Computed values

We ran HSE06 on r2SCAN geometries on monoclinic β-Ga₂O₃ (C2/m) with 4.17% of the Ga atoms replaced by Re (1.6×10²¹ cm⁻³) (uncharged dopants in a regular array, each next to 6 oxygen atoms, r2SCAN lattice as before doping, mirror-only site symmetry, SOC ignored) (remark: not checked against measurements) and found that its computed mean energy of the minority-spin Re d level in the gap (above the valence band edge) is 4.04 eV, its computed bottom of the minority-spin Re d level in the gap (above the valence band edge) is 4.01 eV, its computed top of the minority-spin Re d level in the gap (above the valence band edge) is 4.08 eV, its filling of the minority-spin Re d level in the gap is 100 % and its share on Re of the minority-spin Re d level in the gap is 83 %.